Q: What does LDA give for wurtzite InSb (P63mc)?
A: The incompressibility is 46 GPa.
Experimentally, InSb (zincblende, F-43m) has a bulk modulus of 47 GPa.